Computed values

When the (100) surface of Cs2TeCl4Br2 [I4/mmm] (11.3 Å film) is calculated with rev-vdW-DF2, the valence band maximum below the vacuum level is 6.77 eV.
When the (100) surface of In4GaAs5 [I-4m2] (4.2 Å film) is calculated with DFT-HSE06, the valence band maximum below the vacuum level is 5.48 eV.